DFT results

We ran PBEsol at r2SCAN's lattice on the (N_i–Si_Hf) defect complex in monoclinic HfO2 in P21/c (C1-symmetric defect with net charge +2) and found that its ⟨d(N–O)⟩ over 2 O neighbors of the defect N is 1.315 angstrom and its ⟨d(Si–O)⟩ over 2 O neighbors of the defect Si is 1.671 angstrom.